Calculated properties

- BiTe2 (C2/m): HISS calculated largest Eg near the Fermi energy 1.038 eV, calculated HOMO-LUMO energy gap ΔEHL 1.038 eV
- InPO4 (I-4), neutral P vacancy, 30-atom cell: r²SCAN calculated largest Eg near the Fermi energy 1.737 eV, calculated HOMO-LUMO energy gap ΔEHL 0.443 eV [experimental value: undoped InPO4 (Cmcm): band gap = 3.8 eV]
- SiGe (P1), neutral germanium vacancy (site 2 of 7), supercell of 28 atoms: r²SCAN (remark: doubtful: a label or description may not fit the structure that was computed) calculated HOMO-LUMO energy gap ΔEHL 0.000 eV
- NbNiGe (Pnma), (100) surface plane, thickness t = 12.5 Å: r²SCAN work function Φ 4.80 eV
- CsRbK4O2Cl2 (P4/m): r2SCAN-L effective mass of electrons 0.42 m0
- Hf3ZrS7Se (P3m1), phosphorus atom occupying a sulfur lattice site (site 1 of 7), substituted fraction x = 1/28: PET-OMat-S+D3(BJ) (machine-learned potential) substitution energy 2.64 eV
- MgCd2S2Se (Imm2), (100) surface plane, thickness t = 6.2 Å: PBEsol+D3 calculated bandgap energy 2.00 eV
- Sc2InAl5N8 (Pm), neutral N vacancy (site 4 of 8), 32-atom cell: HSE (remark: doubtful: the run may have ended in a false, metastable or unconverged electronic or spin state) calculated largest Eg near the Fermi energy 1.881 eV, calculated HOMO-LUMO energy gap ΔEHL 0.000 eV, total magnetic moment per cell 0.000 μB, maximum local spin moment 0.000 μB
- Ba6Os2N6O (R-3): r2SCAN+D3(BJ) density of states within about 0.4 eV of the Fermi energy 0.331 states/eV per atom, degree of spin polarisation around EF 61.62 %, maximum local spin moment 0.458 μB
- Ba2Cd2Sb3 (C2/m), neutral barium vacancy (10-fold site), supercell of 28 atoms: rev-vdW-DF2 calculated HOMO-LUMO energy gap ΔEHL 0.000 eV
- CrRh5 (Cmmm), (010) surface plane, thickness t = 16.8 Å: r²SCAN surface energy per unit area 2.46 J/m²
- LiYbPb, (11-20)-cut slab, thickness ≈ 10 Å: GGA-PBEsol (remark: doubtful) density of states within about 0.2 eV of the Fermi energy 4.312 states/eV per atom